PdBr₃ in C2/m, ultrathin sheet, layer count 3; rVV10 (remark: doubtful: the cells may differ in a second way, such as a distortion that only some of them made, so their differences needn't come from the stated change); DOS near EF (about ±0.2 eV): 0.830 states/eV per atom
MgPt₂Ga in P4/mmm, neutral Mg on the Pt site, supercell of 32 atoms; HSE03; DOS near EF (about ±0.4 eV): 0.248 states/eV per atom
ordered Hf₀.₂₅Zr₀.₇₅Co in Pmmm; HSEsol; DOS near EF (about ±0.4 eV): 0.927 states/eV per atom
Mn₂Fe₃Co₆Ge in Immm; PET-OMat-S (machine-learned potential); E_form: -0.11 eV/atom
LaPdGaN in P4/nmm, neutral Pd vacancy, supercell of 32 atoms; DFT-r2SCAN; mean outward relaxation of the nearest neighbours around the defect: -0.063 angstrom; maximum host-atom displacement Δr_max: 0.069 angstrom
Ti₃AlN₂ MAX phase, Bi dopant on a Ti site (6-fold site), 1-in-24 replacement; r²SCAN+rVV10; DOS near EF (about ±0.4 eV): 0.462 states/eV per atom
Y₅CuTe₄ in I4/m; PET-OMat-S (machine-learned potential); cell volume per atom: 28.4 Å^3/atom
ScPd4Ga2Al in R-3m, (10-10) surface, 6.3 Å film; HSE12 (remark: doubtful: it includes the strain energy of another functional's geometry); surface energy: 1.44 J/m²
Sc₄Ru₂ZnGa in R3̄m, (112̄0)-oriented surface, 11.4 Å thick film; DFT-r2SCAN; surface energy: 1.56 J/m²
BaZnGa in P6₃/mmc; TM; DOS near EF (about ±0.2 eV): 0.854 states/eV per atom
CdZn₂STe₂ in P3m1, (112̄0)-oriented surface, 8.5 Å thick film; r²SCAN+SOC; valence band maximum below the vacuum level: 5.58 eV
AuAg₄Sn, (010)-cut slab, thickness ≈ 9 Å, indices referred to the ordered cell, Sb substituted for the outermost Sn; DFT-PBEsol (remark: doubtful); DOS near EF (about ±0.2 eV): 0.375 states/eV per atom
SrPtAu₁₁ in P1̄, neutral Au vacancy (site 2 of 7), supercell of 26 atoms; vdW-DF-cx; DOS near EF (about ±0.4 eV): 0.325 states/eV per atom
HfB in Cmcm, (100) surface, 10.5 Å film; DFT-PBEsol; DOS near EF (about ±0.2 eV): 0.446 states/eV per atom
MgScNi₄ in F4̄3m, neutral Sc vacancy, vs. pure elements, 24 atoms/cell; SevenNet-0 (machine-learned potential); E_f: 2.92 eV
B20 PtAl in P213, Mg substituting for Al, 12.5% Mg; DFT-r2SCAN; a-axis length: 4.898 angstrom; mean dopant–neighbour distance over the 7 closest atoms: 2.675 angstrom; relative change in mean atomic volume: 1.216 %
Cu4Zn3Al2 in P-3m1; DFT (LDA); computed energy gap: 0.00 eV
Cs₃Ag₂Cl₃Br₂ in I4/mmm; HISS; computed direct gap Eg,dir: 4.515 eV; directional harmonic mean hole mass ⟨1/mh*⟩⁻¹: 0.862 m_e
Al2SiS in I-42d; DFT-PBEsol (remark: without LO-TO splitting); highest-frequency Γ mode without LO–TO splitting: 465 cm⁻¹
ZrAuAl₂ in Cmcm; DFT-HSE06 (remark: doubtful: it includes the strain energy of another functional's geometry); E_form: -0.58 eV/atom
zircon-type lutetium orthovanadate, In dopant on a Lu site, 1-in-6 replacement; DFT-r2SCAN; a-axis length: 6.985 angstrom; unit-cell edge length c: 6.227 angstrom; mean dopant–neighbour distance over the 8 closest atoms: 2.323 angstrom; relative change in mean atomic volume: -0.704 %
CaScAsO in Pmma, S dopant on an O site, 1-in-8 replacement; DFT-r2SCAN; computed widest band gap in the vicinity of the Fermi level: 0.232 eV; computed highest occupied to lowest unoccupied eigenvalue gap: 0.232 eV
AuSb in Pnma, In dopant on a Sb site, 1-in-16 replacement; DFT-HSE06; DOS near EF (about ±0.4 eV): 0.324 states/eV per atom
Mo₄Rh₈Co₃Ni in Cm; MACE-MPA-0 (machine-learned potential); polycrystalline transverse sound velocity: 3.472 km s⁻¹; Debye temperature ΘD from the average sound velocity: 483.2 K
HfAgZn14 in Amm2, neutral Zn vacancy (next to 1 Ag, 1 Hf and 12 Zn), 32-atom cell, from the pure elements; DFT-HSE06 (remark: doubtful: it includes the strain energy of another functional's geometry); E_f: 0.73 eV
MgFeO₂ in P4/mmm; DFT-PBEsol; cell volume per atom: 9.5 Å^3/atom
MgNi₂In in P6₃/mmc; DFT-PBEsol; minimum optical phonon frequency ω_min at the Γ point (imaginary modes negative): 88.45 cm⁻¹
Sc₂BiS in R3̄m, (112̄0)-oriented surface, 7.6 Å thick film; DFT-PBEsol; WF: 3.88 eV
RuPt₇Al₈ in Pm3̄m; LAK; E_form: -0.94 eV/atom
4Hc-tantalum diselenide, Ti dopant on a Ta site (site 1 of 2), 1-in-16 replacement; HSE06+D3(BJ) (remark: doubtful: the cells may differ in a second way, such as a distortion that only some of them made, so their differences needn't come from the stated change); DOS near EF (about ±0.4 eV): 0.438 states/eV per atom
YAgAl in P6̄2m; DFT-PBEsol; cell volume per atom: 20.7 Å^3/atom
Ba₃SrCa₂Pd₃Ag₃ in C2; DFT-PBEsol; cell volume per atom: 28.4 Å^3/atom